Calculations on Ge migration by the interstitial mechanism in Y3Ge4 (space group Cmcm) (path: the easiest) with r2SCAN on a learned potential's paths yield a migration barrier of 0.36 eV. Calculations on Mo$_4$GaTe$_4$Se$_4$ (100) (space group F$\bar{4}$3m, #216) (Te$_2$Se$_2$-terminated, with 2 Mo beneath) with r2SCAN yield an occupied surface-state energy relative to the VBM of 0.13 eV and an isotropic surface stress f (tensile positive) of 1.0 N/m. With HSE06, we obtain for the sulfur–carbon complex (S$_{C}$–C$_{i}$) in 4H-SiC (space group P6$_3$mc, #186) (remark: S_C–C_i(+2) is lower with its parts further apart) an E(+1/+2) - E$_{VBM}$ of 0.76 eV and an E$_{CBM}$ - E(+1/+2) of 2.38 eV. With r2SCAN, we obtain for Au$_2$Sr$_3$ (11$\bar{2}$6) (space group R$\bar{3}$, #148) (Sr$_2$Au-terminated, with Sr beneath) an out-of-plane displacement of outer gold atoms (positive away from the slab centre) of -0.35 Å. Calculations on the carbon–sulfur complex (C$_{P}$–S$_{P}$) in ZB InP with HSE06 (remark: shallow levels aren't counted) yield an only thermodynamically stable charge state of 0 e. With r2SCAN with HSE06 band edges, we obtain for La vacancy in La2Ti2SiO9 (space group C2/m) (site 4i at 0.11 0 0.69) a number of unpaired electrons per defect of charge +2 of 1, a number of unpaired electrons per defect of charge -1 of 0.00, a number of unpaired electrons per defect of charge -2 of 1 and a number of unpaired electrons per defect of charge -3 of 0.00. With r2SCAN, we obtain for PtB (0001) (space group R$\bar{3}$m, #166) (Pt-terminated, with B beneath) a surface energy per unit area of 2.2 J/m². With r2SCAN+rVV10, we obtain for ordered Ga$_{0.5}$Al$_{0.5}$Sb (110) (space group I$\bar{4}$2d, #122) (GaAlSb$_2$-terminated, with GaAlSb$_2$ beneath, from the bulk band edges) an ionization potential (IP) of 4.8 eV.